[TASK] CrSnO₂ (space group #194), -0.75% biaxial strain parallel to (112̄0): density of states within about 0.2 eV of the Fermi energy = 0.096 states/eV per atom, spin polarisation of the electronic states near the Fermi level = 8.87 %, max. atomic spin moment ms = 3.144 Bohr magnetons
[DFT (r2SCAN)] Ga₃B₂NAs₄ (space group #160), in the unit cell of Ga₃B₂NP₄: density of states within about 0.2 eV of the Fermi energy = 0.051 states/eV per atom